DFT results

ZnHgSeTe (space group P3m1), +1.5% (001) biaxial strain
functional: r²SCAN
lattice constant a: 4.387 Å
lattice constant c: 14.17 Å
density: 6.645 g/cm³
mean distance to the nearest neighbour: 2.603 Å
shortest distance from Se to its first shell of neighbours: 2.451 Å
longest distance from Se to its first shell of neighbours: 2.696 Å

CdHg2ZnTe4 (space group P-4m2), +1% (110) biaxial strain
functional: B1WC
calculated smallest direct gap: 0.600 eV

Sc4Pt3 (space group R-3m)
functional: SevenNet-l3i5 (machine-learned potential)
remark: without LO-TO splitting
highest zone-center phonon: 226 cm⁻¹

Na2SnH6 (space group Fm-3m)
functional: PET-OMat-S (machine-learned potential)
volume: 13 Å³ per atom

CdRhF6 (space group R-3)
functional: HISS
largest spin moment on one atom: 0.720 μB

WTi4C5 (space group I4/m)
functional: PET-OMAD-S (machine-learned potential)
volume: 10 Å³ per atom

BaCa2LaNi (space group P4/mmm)
functional: GGA-PBEsol
elastic constant C33: 62.17 GPa
elastic constant C44: 18.18 GPa
Drude plasma energy (mean over directions): 2.399 eV
Drude plasma energy (in the basal plane): 2.217 eV
Drude plasma energy (along c): 2.728 eV
resistivity times mean free path, ρλ (mean over directions): 27.86 10⁻¹⁶ Ω m²

SnSi5C6 (space group P3m1), -0.8% (0001) biaxial strain
functional: GGA-PBEsol
energy relative to the unstrained cell: 2.427 meV/atom
mean in-plane stress, positive in tension: -4.303 GPa